DFT results

formula & space group & system & method & result \\
\hline
ScSe & P6$_{3}$/mmc, no. 194 & - & r2SCAN & compression modulus 87 GPa \\
MoSc$_{2}$O$_{6}$ & P321, no. 150 & temperature: 300 & HSE06 & lattice thermal conductivity along the c axis at 300 K (BTE, HSE06) 2.54 W/m-K \\
PdCa$_{2}$Ge$_{3}$ & P6/mmm, no. 191 & - & r2SCAN & compression modulus 66 GPa \\
Ga$_{4}$Mn & Im$\bar{3}$m, no. 229 & - & r2SCAN & heat of formation -0.14 eV per atom \\
Co$_{2}$GeAs & P2$_{1}$/c, no. 14 & - & PBEsol & compression modulus 182 GPa \\
Ti4CN3 & I4/mmm & - & r2SCAN & min. plasma freq. over all directions 3.27 eV; largest principal plasma frequency 6.94 eV; a-axis plasma frequency 6.94 eV; plasma frequency ω$_{p}$ along b 6.94 eV; ω$_{p}$,c 3.27 eV; root-mean-square Fermi speed ⟨v_F²⟩^(1/2) 6.62 10⁵ m/s \\
Al$_{3}$Mg$_{2}$B$_{10}$ & P6/mmm, no. 191 & - & r2SCAN & shear modulus μ 126 GPa; elastic modulus (E) 307 GPa \\
RhZr & Cmcm, no. 63 & - & r2SCAN & mass density 8.92 g cm⁻³; signed distance to the hull of all other phases (positive above) -80 meV per atom; cohesive energy per atom 6.44 eV per atom; N(E$_{F}$) 0.39 per eV per atom \\
Bi$_{2}$Cs$_{5}$ & Ibam, no. 72 & - & r²SCAN, from the optical spectrum & ħω_p (Drude) 0.62 eV \\
InSr$_{2}$F$_{7}$ & P2$_{1}$/c, no. 14 & - & r2SCAN & heat of formation -3.70 eV per atom \\
Ca4HfN4 & P-1 & - & r2SCAN & heat of formation -1.35 eV per atom \\
Hf$_{4}$ScN$_{5}$ & I4/m, no. 87 & - & r2SCAN & shear modulus μ 179 GPa; elastic modulus (E) 439 GPa \\